Computed values

Q: What does DFT-HSE06 give for TiPb2GeO6 (Fm-3m, #225)?
A: The computed smallest direct gap is 3.66 eV, the computed band gap with SOC is 3.35 eV, the crystallographic density Dx is 9.00 g cm⁻³ and the E_hull (compound itself excluded from the hull) is 108 meV/atom.

Q: What does DFT-r2SCAN give for the (001) surface plane of Ga2CuCo8Ta9Ge7 (I-4m2, #119) (no spin) (remark: may be polar)?
A: The surface formation energy is 2.3 J/m^2.

Q: What does r2SCAN+U, of the electrons alone, at long wavelengths give for vanadium dioxyfluoride (Cc, #9)?
A: The linear birefringence is 0.521 and the index of refraction is 2.207.

Q: What does DFT-r2SCAN give for PtOsRe8 (P-3m1, #164)?
A: The bulk elastic modulus is 379 GPa.